Computed values

K₃PbNp₃S₈ (space group R-3m) | r2SCAN+rVV10 | transport spin polarisation: 100 %
Sr₂IrO₄ (space group I4/mmm) | r2SCAN meta-GGA | transport spin polarisation: -88 %
EuAu₂(SO₄)₄ (space group C2/m) | r2SCAN meta-GGA | transport spin polarisation: 100 %
CuMg₇O₈ (space group P4/mmm) | r2SCAN meta-GGA | transport spin polarisation: -99 %
Fr₂U₃S₆ (space group C2/m) | r2SCAN+rVV10 | transport spin polarisation: 100 %
K₂LiNiBr₆ (space group R-3m) | r2SCAN+U+rVV10 | transport spin polarisation: 15 %
Sr₈Rh₃IrO₁₆ (space group I-4) | r2SCAN meta-GGA | transport spin polarisation: -100 %
In₄CrCl₇ (space group C2/m) | r2SCAN+U+rVV10 | transport spin polarisation: 72 %